Simulation summary

- trigonal TiTaNbC3 (#156), Sn replacing Ta (Sn_{Ta}), 1/4 substitution: GGA-PBEsol (remark: doubtful: it includes the strain energy of another functional's geometry) substitution energy 5.76 eV
- rutile OsO2: GGA-PBE density of states within about 0.4 eV of the Fermi level 0.544 states/eV per atom
- FeB-type TiSi(100) surface (#62), t_film = 13.1 Å: r²SCAN work function 2.92 eV
- cotunnite-type CaH2(010) surface (#62), t_film = 5.3 Å: SCAN electron affinity 0.89 eV
- orthorhombic LaMnSi2(001) surface (#63), t_film = 6.0 Å: r²SCAN+rVV10 density of states within about 0.2 eV of the Fermi level 0.353 states/eV per atom, spin polarisation near the Fermi level -34.75 %, largest spin moment on one atom 3.325 μB
- tetragonal CsPbBrCl2 (#123): GGA-PBEsol (remark: doubtful) mean electronic relative permittivity 3.920, long-wavelength refractive index (mean over directions) 1.980
- Janus PtSSe, sheet, number of layers: 2: rev-vdW-DF2 (remark: doubtful) electron affinity 5.49 eV
- rhombohedral Na2Ba6BiSbO12 (#148): MACE-MPA-0 (machine-learned potential) transverse speed of sound in a polycrystal 2.483 km/s, elastic Debye temperature 316.1 K
- Y6ScAlN8 (C2/m), C substituting for N (site 3 of 4), 12.5% C: GGA-PBEsol net spin moment of the cell 1 μB, largest spin moment on one atom 0.322 μB
- hcp Mg (#194): r²SCAN density of states within about 0.4 eV of the Fermi level 0.349 states/eV per atom
- tetragonal ZrCuSiAs(100) surface (#129), t_film = 9.1 Å: GGA-PBE work function 4.47 eV
- monoclinic KLiMnO2 (#12): LAK largest spin moment on one atom 4.335 μB
- monoclinic ScInN2 (#12): LDA formation energy -1.12 eV/atom
- BaCaSb4 (Pm), Bi substituting for Sb (site 4 of 4), 1 in 16: GGA-PBEsol density of states within about 0.4 eV of the Fermi level 0.295 states/eV per atom
- Ni2HgSi (P4/mmm), (110) surface, 12.1 Å film: GGA-PBE density of states within about 0.2 eV of the Fermi level 0.488 states/eV per atom
- rock-salt TlI(110) surface, t_film = 12.6 Å: LDA (remark: doubtful: it includes the strain energy of another functional's geometry) surface energy 0.28 J/m2
- trigonal Co2Pd(11-20) surface (#164), t_film = 5.1 Å: LDA surface energy 2.46 J/m2
- tetragonal SnSi2 (#139): GGA-PBEsol lattice constant a 3.314 Å, lattice constant c 10.24 Å
- orthorhombic TaW(100) surface (#65), t_film = 4.9 Å: GGA-PBEsol (remark: doubtful: it includes the strain energy of another functional's geometry) surface energy 3.89 J/m2
- Al3InP2O10 (P1): r²SCAN volume 10.3 Å³/atom
- cubic SnSi3C4 (#215): PET-OMAD-S (machine-learned potential) volume 11.6 Å³/atom
- monoclinic ZrTiSe4 (#10): vdW-DF-cx density of states within about 0.2 eV of the Fermi level 0.198 states/eV per atom
- tetragonal IrPd2NiGe2 (#115): SevenNet-0 (machine-learned potential) formation energy -0.42 eV/atom
- tetragonal TaAg (#129): r²SCAN+rVV10 density of states within about 0.2 eV of the Fermi level 0.775 states/eV per atom, mean Fermi velocity 4.424 10⁵ m/s